First-principles data

## Ba4C3F (Pm-3m), on the lattice of Ba4O3F
r²SCAN results
computed band gap: 0.00 eV

## Fr2Mn2BrCl5 (Amm2), +2.4% uniaxial strain along [100]
r²SCAN results
remark: not the ground state
cell volume per atom: 31.3 Å³/atom

## LaCo2B2 (lanthanum cobalt boride) (I4/mmm)
r²SCAN+SOC results
cell volume per atom: 13.2 Å³/atom

## Pt2AuAg3 intermetallic (P4/mmm), at 3 GPa
CHGNet 0.3.0 (machine-learned potential) results
cell volume per atom: 16.7 Å³/atom

## HfZr2Se3Te3 (P3m1), at 1.5 GPa
rev-vdW-DF2 results
DOS within ~0.2 eV of EF: 0.264 states/eV per atom

## AgGaTe2O8 (C2/m)
MACE-MPA-0 (machine-learned potential) results
formation energy per atom: -1.03 eV per atom

## Cd2Hg2SeTe3 (P3m1)
MACE-MPA-0 (machine-learned potential) results
incompressibility: 35 GPa

## AlAg2InO4 (aluminum silver indium oxide) (P-3m1)
LDA results
remark: doubtful: it includes the strain energy of another functional's geometry
formation energy per atom: -1.68 eV per atom

## Ba2La4S7O (R3m)
r²SCAN results
cell volume per atom: 31.4 Å³/atom

## Hf2ZrTi3N6 (hafnium zirconium titanium nitride) (C2/m), +1.6% uniaxial strain along [100], other dimensions held
HSE results
computed band gap: 0.00 eV

## HfPdAl2 intermetallic (P4/mmm)
HSE results
Debye temperature (elastic): 373.9 K

## Fr2Na3I2Cl3 (Cm)
HISS results
remark: doubtful
reciprocal of the direction-averaged inverse hole effective mass: 1.600 m₀

## YBiO2Se (Cmcm)
LDA results
remark: doubtful: it includes the strain energy of another functional's geometry
formation energy per atom: -2.28 eV per atom

## Cd2ZnTe3 (P3m1), +1% biaxial strain in the (0001) plane, other dimensions held
GGA-PBEsol results
remark: without LO-TO splitting
ω_max(Γ): 176 cm^-1

## K2Tl3InCl6 (potassium thallium indium chloride) (C2), on the lattice of K2Tl3InBr6
GGA-PBEsol results
wavenumber of the lowest-lying optical phonon at the Brillouin zone centre (negative if imaginary): -41.91 cm^-1
average ε∞: 3.531
long-wavelength refractive index n∞ averaged over polarisation directions: 1.879

## CsSrCO3F (P-6m2)
r²SCAN results
remark: without LO-TO splitting
ω_max(Γ): 1446 cm^-1

## Hf4PdGa intermetallic (I422)
revTPSS results
DOS within ~0.2 eV of EF: 0.976 states/eV per atom

## Ti6Ga2BC (Fm-3m)
HSE results
computed band gap: 0.00 eV

## KNaCdS2 (potassium sodium cadmium sulfide) (I-4m2)
r²SCAN+D3(BJ) results
cell volume per atom: 24.8 Å³/atom

## RhNi2Al3 intermetallic (P-3m1)
HSE results
DOS within ~0.2 eV of EF: 0.417 states/eV per atom

## ordered Mg3Al0.5In0.5 (P4/mmm)
LDA results
remark: doubtful: it includes the strain energy of another functional's geometry
formation energy per atom: -0.05 eV per atom

## AgTlS (silver thallium sulfide) (P-6m2)
r²SCAN results
cell volume per atom: 24.5 Å³/atom

## Nb3WO8 (niobium tungsten oxide) (Pm-3m)
r²SCAN-L results
computed band gap: 0.00 eV

## TaVGe (tantalum vanadium germanide) (P4/nmm)
MACE-MPA-0 (machine-learned potential) results
cell volume per atom: 15.2 Å³/atom